Calculated properties

crystal, symmetry, system, theory, result
trigonal CaZn2As2, No. 164, "(10-11) face, 9.7 Å thick", GGA-PBE, mean nearest-neighbour (NN) spacing 2.582 Å; extent of the slab's atomic coordinates along the surface normal 9.492 Å; closest atom–atom distance 2.441 Å
Li2TiO3, C2/c, "(010) surface, 12.8 Å film", GGA-PBEsol, mean nearest-neighbour (NN) spacing 1.932 Å; extent of the slab's atomic coordinates along the surface normal 11.92 Å; closest atom–atom distance 1.780 Å
RuCoNiSi6, Imm2, "(100) surface, 5.7 Å film", GGA-PBE, mean nearest-neighbour (NN) spacing 2.332 Å; extent of the slab's atomic coordinates along the surface normal 3.992 Å; closest atom–atom distance 2.311 Å
rhombohedral Ti2CN, No. 166, "(11-20) face, 9.1 Å thick", GGA-PBE, mean nearest-neighbour (NN) spacing 2.062 Å; extent of the slab's atomic coordinates along the surface normal 7.642 Å; closest atom–atom distance 2.000 Å
trigonal In2PAs, No. 156, "(11-20) face, 4.3 Å thick", GGA-PBE, mean nearest-neighbour (NN) spacing 2.543 Å; extent of the slab's atomic coordinates along the surface normal 2.808 Å; closest atom–atom distance 2.512 Å
Ag2InSn, -, "(010)-oriented slab, about 10 Å thick, orientation given in the ordered crystal's axes, with aluminum in place of the outermost indium", GGA-PBEsol, mean nearest-neighbour (NN) spacing 2.768 Å; out-of-plane distance between the outermost atoms 7.300 Å; shortest interatomic distance between a substituted site and the remainder of the film 2.613 Å
ZrNb2CN2, Immm, "(010) surface, 9.0 Å film", r²SCAN, mean nearest-neighbour (NN) spacing 2.186 Å; extent of the slab's atomic coordinates along the surface normal 6.931 Å; closest atom–atom distance 2.115 Å
Pt2GeSi, P21/m, "(010) surface, 3.6 Å film", GGA-PBEsol, mean nearest-neighbour (NN) spacing 2.423 Å; extent of the slab's atomic coordinates along the surface normal 3.002 Å; closest atom–atom distance 2.386 Å
NaTl-type LiZn, Fd-3m, "(111) surface, 10.7 Å film", GGA-PBE, mean nearest-neighbour (NN) spacing 2.617 Å; extent of the slab's atomic coordinates along the surface normal 9.833 Å; closest atom–atom distance 2.525 Å
tetragonal SnGeO4, No. 113, "(100) face, 9.2 Å thick", GGA-PBEsol, mean nearest-neighbour (NN) spacing 1.904 Å; extent of the slab's atomic coordinates along the surface normal 9.030 Å; closest atom–atom distance 1.821 Å
orthorhombic dinickel silicide, No. 62, "(010) face, 7.4 Å thick", GGA-PBEsol, mean nearest-neighbour (NN) spacing 2.283 Å; extent of the slab's atomic coordinates along the surface normal 5.678 Å; closest atom–atom distance 2.251 Å
wurtzite indium nitride, No. 186, "(10-10) face, 6.1 Å thick", GGA-PBEsol, mean nearest-neighbour (NN) spacing 2.069 Å; extent of the slab's atomic coordinates along the surface normal 4.147 Å; closest atom–atom distance 2.046 Å
Sb2Te3, R-3m, "sheet, 3 layers", PBE+D3(BJ), mean nearest-neighbour (NN) spacing 3.029 Å; out-of-plane distance between the outermost atoms 27.42 Å; average interlayer spacing 10.03 Å
trigonal GaAlN2, No. 156, "(11-20) face, 6.2 Å thick", DFT-LDA, mean nearest-neighbour (NN) spacing 1.833 Å; extent of the slab's atomic coordinates along the surface normal 4.777 Å; closest atom–atom distance 1.770 Å
gallium antimonide, -, "(110)-oriented slab, about 11 Å thick, with bismuth in place of the outermost antimony", GGA-PBE, mean nearest-neighbour (NN) spacing 2.686 Å; out-of-plane distance between the outermost atoms 9.532 Å; shortest interatomic distance between a substituted site and the remainder of the film 2.726 Å
MnFeB2, -, "(100)-oriented slab, about 7 Å thick, orientation given in the ordered crystal's axes, with vanadium in place of the outermost iron", GGA-PBEsol, mean nearest-neighbour (NN) spacing 1.930 Å; out-of-plane distance between the outermost atoms 6.056 Å; shortest interatomic distance between a substituted site and the remainder of the film 2.150 Å
tetragonal CoNiIn2, No. 123, "(110) face, 4.3 Å thick", DFT-LDA, mean nearest-neighbour (NN) spacing 2.595 Å; extent of the slab's atomic coordinates along the surface normal 2.629 Å; closest atom–atom distance 2.583 Å
rhombohedral scandium oxide, No. 167, "(0001) face, 7.2 Å thick", r²SCAN, mean nearest-neighbour (NN) spacing 2.034 Å; extent of the slab's atomic coordinates along the surface normal 4.619 Å; closest atom–atom distance 1.961 Å
monoclinic Ni3Al4, No. 12, "(001) face, 9.0 Å thick", GGA-PBEsol, mean nearest-neighbour (NN) spacing 2.375 Å; extent of the slab's atomic coordinates along the surface normal 7.389 Å; closest atom–atom distance 2.340 Å
TaWSi4, -, "(010)-oriented slab, ~8 Å thick ({001} of the parent tetragonal lattice), outermost Si replaced by As", GGA-PBEsol, mean nearest-neighbour (NN) spacing 2.606 Å; out-of-plane distance between the outermost atoms 6.849 Å; shortest interatomic distance between a substituted site and the remainder of the film 2.646 Å
tetragonal HfCoNiSi2, No. 119, "(100) face, 3.7 Å thick", GGA-PBE, mean nearest-neighbour (NN) spacing 2.257 Å; extent of the slab's atomic coordinates along the surface normal 3.044 Å; closest atom–atom distance 2.208 Å
WMoSi4, -, "(100)-oriented slab, ~8 Å thick ({001} of the parent tetragonal lattice), outermost Si replaced by As", GGA-PBEsol, mean nearest-neighbour (NN) spacing 2.609 Å; out-of-plane distance between the outermost atoms 6.768 Å; shortest interatomic distance between a substituted site and the remainder of the film 2.671 Å
orthorhombic CoNiGeSi, No. 25, "(110) face, 4.4 Å thick", r²SCAN, mean nearest-neighbour (NN) spacing 2.300 Å; extent of the slab's atomic coordinates along the surface normal 2.362 Å; closest atom–atom distance 2.220 Å
B20 manganese monogermanide, -, "(001) face, 9.4 Å thick", GGA-PBEsol, mean nearest-neighbour (NN) spacing 2.414 Å; extent of the slab's atomic coordinates along the surface normal 7.967 Å; closest atom–atom distance 2.378 Å
CdZn4SSe4, Imm2, "(100) surface, 4.0 Å film", GGA-PBEsol, mean nearest-neighbour (NN) spacing 2.345 Å; extent of the slab's atomic coordinates along the surface normal 2.889 Å; closest atom–atom distance 2.269 Å
trigonal HfTa2C3, No. 164, "(10-10) face, 8.3 Å thick", GGA-PBEsol, mean nearest-neighbour (NN) spacing 2.082 Å; extent of the slab's atomic coordinates along the surface normal 7.022 Å; closest atom–atom distance 1.985 Å
K2NiAs2, Cmcm, "(100) surface, 12.8 Å film", DFT-LDA, mean nearest-neighbour (NN) spacing 2.645 Å; extent of the slab's atomic coordinates along the surface normal 11.66 Å; closest atom–atom distance 2.290 Å
In5N2P3, R3m, "(11-20) surface, 7.8 Å film", r²SCAN, mean nearest-neighbour (NN) spacing 2.278 Å; extent of the slab's atomic coordinates along the surface normal 6.942 Å; closest atom–atom distance 2.077 Å
rhombohedral zinc silicon nitride, No. 166, "(11-20) face, 8.5 Å thick", GGA-PBE, mean nearest-neighbour (NN) spacing 1.854 Å; extent of the slab's atomic coordinates along the surface normal 7.914 Å; closest atom–atom distance 1.733 Å
NaGa4, I4/mmm, "(100) surface, 4.2 Å film", r²SCAN, mean nearest-neighbour (NN) spacing 2.645 Å; extent of the slab's atomic coordinates along the surface normal 2.111 Å; closest atom–atom distance 2.470 Å
CdHgSSe, R3m, "(11-20) surface, 8.4 Å film", DFT-LDA, mean nearest-neighbour (NN) spacing 2.491 Å; extent of the slab's atomic coordinates along the surface normal 7.011 Å; closest atom–atom distance 2.446 Å
orthorhombic Fe2GeSi, No. 31, "(010) face, 5.5 Å thick", GGA-PBEsol, mean nearest-neighbour (NN) spacing 2.373 Å; extent of the slab's atomic coordinates along the surface normal 4.864 Å; closest atom–atom distance 2.298 Å